Crystal; System; Theory; Remark; Result
polar orthorhombic (Pca21) Hf0.5Zr0.5O2 with Ba on 6.25% of the cation sites and compensating vacancies on 3.12% of the O sites; (111) film at 0% biaxial strain, one quasi-random Hf15Zr15Ba2O62 cell, single domain, axis 1 the long one and 3 along the polarization as counted from fluorite; PBEsol; not checked against measurements; "elastic stiffness C11 336 GPa; elastic stiffness C22 314 GPa; elastic stiffness C33 325 GPa; elastic stiffness C23 104 GPa; elastic stiffness C13 103 GPa; elastic stiffness C12 125 GPa"
wurtzite AlN co-doped with 25% Mg and 25% Hf on the cation sublattice, with the dopants forming complete columns along the c axis; stress-free, Al24Mg12Hf12N48 cell, single domain; LDA; not checked against measurements; "elastic stiffness C11 289 GPa; elastic stiffness C12 154 GPa; elastic stiffness C13 128 GPa; elastic stiffness C33 183 GPa; elastic stiffness C44 105 GPa"